[PBEsol on rescaled r²SCAN geometries] cubic Cu (space group Fm-3m), substitutional Mo-F pair (both on Cu sites), supercell size: 108 sites (remark: the same calculation in r2SCAN missed its lab check on indium's pairs in Cu and Ag): Eb of the most stable configuration found (Eb > 0 for attraction) = 0.230 eV